Calculated properties

We ran r2SCAN+rVV10 on hydroxylated (001)-oriented monoclinic ZrO2 with 7.5 bridging OH nm⁻², plus 5.6 adsorbed HCl nm⁻² (1.07 nm² supercell) (remark: a rebuilt layer, which a real surface needn't reach; from a provisional projection) and found that its Cl-Zr ICOHP (avg.), added Cl attached to 1 Zr is -2.98 eV and its average Cl–Zr ICOBI of added Cl atoms coordinated to 1 Zr is 0.49.